DFT results

| Formula | Symmetry | Case | Theory | Remark | Result |
|---|---|---|---|---|---|
| Ga2AlP2As | Imm2, orthorhombic | (010) biaxial strain, ε = +3% | PBEsol | doubtful | average high-frequency dielectric constant 10.97; average lattice thermal conductivity at 300 K 29.21 W m-1 K-1; average lattice thermal conductivity of the isotopically pure crystal at 300 K 29.77 W m-1 K-1; n∞ (orientational average) 3.312 |
| CdHfAs2 | R-3m, rhombohedral | constrained to the MgHfAs2 lattice | SevenNet-l3i5 (machine-learned potential) | without LO-TO splitting | maximum zone-center phonon frequency (no LO-TO splitting) 210 1/cm |